Simulation summary

## Gd in place of Al at the 180° domain wall on (21-30) in wurtzite AlN, an IDB* with a kink every 2½ cells, whose step moves those kinks, charge 0, one defect per 82 Å² of wall
r²SCAN+rVV10 results
smallest Gd bond length, most stable domain-wall configuration: 2.18 Å
net atomic charge of Gd from Bader analysis, most stable site at the DW: 1.86 e
minimum bond length at Gd in the domain where the defect is lowest in energy: 2.18 Å
AIM charge of Gd (Bader partitioning) in the domain of lowest energy: 1.86 e